Calculated properties

| formula | symmetry | case | functional | remark | highest optical phonon frequency at Γ [cm⁻¹] |
|---|---|---|---|---|---|
| tetragonal HgSnSe₂ | P4/mmm | - | rVV10 | without LO-TO splitting | 121 |
| orthorhombic CoB | Pnma | +3% equibiaxial strain in (010) | GGA-PBEsol | without LO-TO splitting | 763 |
| tetragonal Zr₂As | I4/mmm | using the Ti₂As cell parameters | HSE06 | without LO-TO splitting | 342 |
| orthorhombic BaO₃ | Aea2 | under 2.5 GPa pressure | r2SCAN+D3(BJ) | without LO-TO splitting | 931 |
| monoclinic Al₆SbAs₅ | Cm | - | PET-MAD-S 1.6 (machine-learned potential) | without LO-TO splitting | 409 |
| monoclinic Cu₂Al₂SeSTe₂ | C2 | - | GGA-PBEsol | without LO-TO splitting | 380 |
| cubic V₄FeW₃ | Im3̄m | +5.4% shear, axes [110] and [001] | GGA-PBEsol | without LO-TO splitting | 332 |
| orthorhombic Ti₃GaB₄ | Pmmm | - | GGA-PBEsol | without LO-TO splitting | 889 |
| trigonal HfTi₂SnC₄ | P3m1 | - | SevenNet-0 (machine-learned potential) | without LO-TO splitting | 604 |
| tetragonal Re₃Si₄ | I4/mmm | using the Mn₃Si₄ cell parameters | PET-OMat-S (machine-learned potential) | without LO-TO splitting | 545 |
| rhombohedral In₃Al₄P₄As₃ | R3m | under 4 GPa pressure | HSE06 | without LO-TO splitting | 480 |
| tetragonal Rh₆CuNiAl₄ | I4/mmm | -1.5% equibiaxial strain in (100) | r²SCAN | without LO-TO splitting | 388 |